First-principles data

Compound; Symmetry; Functional; Remark; Excess enthalpy over a mechanical mixture of R-3 AgSCO3F3 and R-3 CuSCO3F3 [meV/atom]
CuAgS2C2O6F6; R3; r2SCAN+D3(BJ); doubtful: the cell and its end members may not have kept one structure; 2.033